Calculated properties

Task: estimate the fully quasi-harmonic phonons in HSE06 (with r2SCAN's k-mesh correction) result for La6WO12 (space group R-3).
Answer: average linear thermal expansion coefficient at 300 K (HSE06, full QHA) 10.3 ×10⁻⁶ K⁻¹